Calculated properties

1. reaction H2* → 2 H* on Ru(0001) precovered with 1.3 chd per nm², 1.59 nm² cell, chd: 1,3-cyclohexadiene: optB88-vdW//rev-vdW-DF2 (remark: the same calculation in rev-vdW-DF2 missed its lab check on clean surfaces' barriers; the search may have missed a lower arrangement of the layer; the clean surface's cell may differ in width) energy of the transition state less that on the clean surface, both relative to the gas 0.02 eV